YTeSeS (space group Cmcm) / r2SCAN+rVV10 / enthalpy of formation: -1.4 eV per atom
SmAgTiO4 (space group P-421m) / r2SCAN / enthalpy of formation: -2.8 eV per atom
TiPd2 (space group Immm) / r2SCAN / enthalpy of formation: -0.7 eV per atom
BaBiSb (space group P21/m) / r2SCAN+rVV10 / enthalpy of formation: -0.9 eV per atom
double perovskite strontium yttrium niobate / r2SCAN / enthalpy of formation: -3.4 eV per atom
cubic calcium metatantalate / r2SCAN / enthalpy of formation: -3.2 eV per atom
BaHNSr (space group P3m1) / r2SCAN+rVV10 / enthalpy of formation: -0.7 eV per atom
AsPoTh (space group P4/nmm) / r2SCAN+rVV10 / enthalpy of formation: -1.1 eV per atom
BrCl4Ge (space group P-3) / optB86b-vdW / enthalpy of formation: -0.8 eV per atom
RbCuBr2 (space group P42/m) / r2SCAN+rVV10 / enthalpy of formation: -1.1 eV per atom
As9Mg2Si4Zn3 (space group C2) / r2SCAN / enthalpy of formation: -0.3 eV per atom
AuSbTe (space group Pca2_1) / r2SCAN+D4 / enthalpy of formation: -0.1 eV per atom
Ba4Bi2O (space group I4mm) / HSE06 / enthalpy of formation: -1.6 eV per atom
Al4As5Ge4Si3 (space group P-4m2) / r2SCAN / enthalpy of formation: -0.3 eV per atom
As3O16PSb4 (space group P2_1/m) / r2SCAN / enthalpy of formation: -1.5 eV per atom
Cl4ORb2Ti (space group P4mm) / r2SCAN+rVV10 / enthalpy of formation: -2.4 eV per atom
Ca2AuSiI (space group R3m) / r2SCAN / enthalpy of formation: -1.1 eV per atom
Au2KSn2 (space group P4/nmm) / r2SCAN / enthalpy of formation: -0.3 eV per atom
CsLaO4Ti (space group P4/nmm) / r2SCAN / enthalpy of formation: -3.2 eV per atom
CoLaN3 (space group C2/m) / r2SCAN / enthalpy of formation: -0.6 eV per atom
ILiNa4O6 (space group C2/m) / r2SCAN / enthalpy of formation: -1.5 eV per atom
TiCu4Sn (space group F-43m) / r2SCAN+rVV10 / enthalpy of formation: 0.0 eV per atom
Ag2Cl9Cs3Pb2 (space group Cmce) / r2SCAN / enthalpy of formation: -1.5 eV per atom
potassium tetrafluorocuprate(II) (space group I4/mmm) / r2SCAN / enthalpy of formation: -2.5 eV per atom